Computed values

Task: estimate the r2SCAN result for the (010) surface of Mn2CoGe (Imm2).
Answer: surface formation energy 1.53 J/m2

Task: estimate the r2SCAN+rVV10 result for the (001) surface plane of HgBiSb (#12) (remark: perhaps lowered by a distortion).
Answer: surface formation energy 0.47 J/m2

Task: estimate the r2SCAN result for the (11-1) surface plane of Ca2AlNbO6 (#14).
Answer: surface formation energy 1.41 J/m2

Q: What does r2SCAN give for the (112) surface of CeAg2Si2 (I4/mmm)?
A: The surface formation energy is 1.18 J/m2.

Q: What does r2SCAN+rVV10 give for the (001) surface of Ca2CdAs2 (Cmc21) (remark: may be polar)?
A: The surface formation energy is 0.89 J/m2.

Task: estimate the r2SCAN result for the (001) surface of MnGaGe (P4/nmm).
Answer: surface formation energy 1.09 J/m2

Q: What does r2SCAN give for the (110) surface plane of Ag8BiMg16Ga7Te32 (#121)?
A: The surface formation energy is 0.30 J/m2.

Task: estimate the r2SCAN+rVV10 result for the (100) surface of TlNbOI4 (C2).
Answer: surface formation energy 0.14 J/m2

Task: estimate the r2SCAN result for the (100) surface of CdZnS2 (P-4m2).
Answer: surface formation energy 0.49 J/m2

Task: estimate the r2SCAN result for the (331) surface plane of pyrochlore Lu2Zr2O7.
Answer: surface formation energy 1.05 J/m2

Q: What does r2SCAN give for the (001) surface of Sc5CN4 (I4/m)?
A: The surface formation energy is 1.41 J/m2.

Q: What does r2SCAN give for the (11-20) surface of MnCoGe (P63mc) (remark: perhaps lowered by a distortion)?
A: The surface formation energy is 1.55 J/m2.

Q: What does r2SCAN+U+rVV10 give for the (001) surface plane of Ca6MoO8 (#225)?
A: The surface formation energy is 0.95 J/m2.

Task: estimate the r2SCAN+rVV10 result for the (012) surface plane of Sc4PS2 (#63).
Answer: surface formation energy 1.21 J/m2

Task: estimate the r2SCAN result for the (211) surface plane of RuH (#225).
Answer: surface formation energy 1.85 J/m2

Q: What does r2SCAN give for the (001) surface of Zn12SnGe5O24 (P1)?
A: The surface formation energy is 1.13 J/m2.

Q: What does r2SCAN+rVV10 give for the (11-23) surface of Bi2SbSe (R-3m)?
A: The surface formation energy is 0.43 J/m2.

Task: estimate the r2SCAN result for the (110) surface plane of CsPt4Ge4 (#87).
Answer: surface formation energy 0.67 J/m2

Task: estimate the r2SCAN result for the (331) surface plane of Hf6Co7Al16 (#225).
Answer: surface formation energy 2.16 J/m2

Task: estimate the r2SCAN result for the (112) surface plane of Ca3AuSn3 (#44).
Answer: surface formation energy 0.60 J/m2

Q: What does r2SCAN give for the (331) surface plane of V3W4Mo4 (#12)?
A: The surface formation energy is 3.47 J/m2.

Q: What does r2SCAN+rVV10 give for the (001) surface plane of La3Pd4In7 (#12)?
A: The surface formation energy is 1.15 J/m2.

Task: estimate the r2SCAN result for the (10-10) surface plane of LaSeF (#194).
Answer: surface formation energy 0.61 J/m2

Q: What does r2SCAN give for the (10-14) surface of CoAl3O6 (R3) (no spin) (remark: may be polar)?
A: The surface formation energy is 2.45 J/m2.

Q: What does r2SCAN give for the (10-15) surface of Zr4GaN2 (P63/mmc)?
A: The surface formation energy is 1.84 J/m2.

Q: What does r2SCAN give for the (20-21) surface of GdPt2Zn3 (P6/mmm)?
A: The surface formation energy is 1.40 J/m2.

Task: estimate the r2SCAN result for the (001) surface plane of scheelite-type KRuO4.
Answer: surface formation energy 0.19 J/m2

Q: What does r2SCAN give for the (110) surface plane of PdSe (#135)?
A: The surface formation energy is 0.77 J/m2.

Q: What does r2SCAN+rVV10 give for the (101) surface plane of ThWGe2 (#62)?
A: The surface formation energy is 1.39 J/m2.

Q: What does r2SCAN give for the (010) surface of monoclinic CuNb2O6 (P21/c)?
A: The surface formation energy is 0.87 J/m2.

Q: What does PBEsol give for the (11-20) surface plane of 2H-CuCoO2 (spin polarization neglected)?
A: The surface formation energy is 1.60 J/m2.

Q: What does r2SCAN give for the (0001) surface of Sc2N (P-3m1)?
A: The surface formation energy is 1.34 J/m2.